Computed values

According to DFT (r2SCAN), Cs3Bi(PO4)2 in P-3m1 has a density of states effective mass for electrons of 0.65 m_0, an effective DOS Nc (T = 300 K) of 1.3e+19 cm⁻³, a ΔE to next CB of 0.97 eV, a valence-band hole effective mass of 3.1 m_0, a density of states effective mass of holes of 4.7 m_0 and a Nv at 300 K of 2.6e+20 cm⁻³.
According to DFT (r2SCAN), Sr8Ag2Ge in Cm has a distance between the nearest strontium and silver atoms of 3.18 Å and a distance between the nearest strontium and germanium atoms of 3.25 Å.
At the r2SCAN+rVV10 level, RaCuAs in P63/mmc, #194 shows a distance between the nearest copper and arsenic atoms of 2.52 Å and a distance between the nearest radium and copper atoms of 3.47 Å.
At the DFT (r2SCAN) level, SrAg4As2 in P42/mnm shows a real permittivity ε′ at 633 nm of 14 and an ε″(633 nm) of 17.